Calculations on carbon incorporated on the lanthanum sublattice in hexagonal lanthanum(III) oxide (charge +3, spin 1, about C1 symmetry, nucleus: La with 7 O at 2.35 to 2.77 Å, 2.77 Å from the atom with the most spin) with HSE06 (remark: a lower, rearranged state exists; not fully relaxed; the isotropic part lacks core polarization) yield an eigenvalue of the ¹³⁹La hyperfine interaction tensor with the smallest absolute value of -8.77 MHz, a lanthanum-139 principal hyperfine constant A2 (second largest in magnitude) of -10.6 MHz and a lanthanum-139 principal hyperfine constant Azz (largest in magnitude) of -11.7 MHz.